Computed values

| crystal | symmetry | system | functional | theoretical band gap [eV] |
|---|---|---|---|---|
| BiSbSe3 | R3m | +1% biaxial strain in the (0001) plane, other dimensions held | revTPSS | 0.00 |